Calculated properties

PBE0-D3(BJ) predicts that the gas-phase reaction Ti(OMe)4 + SiH4 → TiH(OMe)3 + SiH3(OMe) (remark: not checked against measurements) has a reaction enthalpy at 298 K of 67.2 kJ/mol and a reaction entropy at 298 K and 1 bar of 24 J/(mol K).
transition-state theory on optB88-vdW//r2SCAN+rVV10 gives the reaction Ru(EtCp)(NC4H4) → Ru(EtCp)* + NC4H4* (Ru(EtCp)(NC4H4) = (ethylcyclopentadienyl)(pyrrolyl)ruthenium) on Cu(111) (clean surface) (0.88 nm² supercell, gas pressure 10 Pa) (remark: r2SCAN+rVV10 missed its lab check on sticking probabilities; a lower, reacted state exists; crowded by its periodic images; the product can fall back, so it assumes a further step that takes 1 s) a log10 of the net rate per site in s⁻¹, ignoring competing reactions (150 °C) of -5.8, a log10 of the net rate per site in s⁻¹, ignoring competing reactions (250 °C) of -5.0, a log10 of the net rate per site in s⁻¹, ignoring competing reactions (350 °C) of -6.1 and a log10 of the net rate per site in s⁻¹, ignoring competing reactions (450 °C) of -7.0.
LAK on r2SCAN geometries gives an O atom (bonded to 1 In, 1 Ga and 1 Zn; 3.16 Å from the defect) at interstitial H (charge -1; as H on metal; nearest metals Zn at 1.6 Å, Zn at 1.7 Å, Ga at 2.7 Å, Zn at 3.1 Å and In at 3.1 Å) in amorphous InGaZnO4 of low density (5.24 g/cm³) (remark: such values missed their lab check; a learned potential made the glass; usually not the lowest form at this charge) a quadrupole coupling C_Q of ¹⁷O of 3.32 MHz.
r2SCAN predicts that a Si dangling bond (backed by two Si and one Ge, a model of the Pb1 centre) near the interface of SiO2 on Si0.5Ge0.5(001) strained to Si (1.0 Å into the Si0.5Ge0.5 from interface 1, total charge +1, reaction: Si-H + H on an anion → bare Si + H2) (remark: one path at one site in one model; the products have a lower arrangement; a lower spin state wasn't relaxed; the same calculation in HSE06 missed its lab check) has an energy of the final state relative to the neutral dangling bond alone, H2 in the gas and a hole at the valence edge of Si0.5Ge0.5 of 0.51 eV.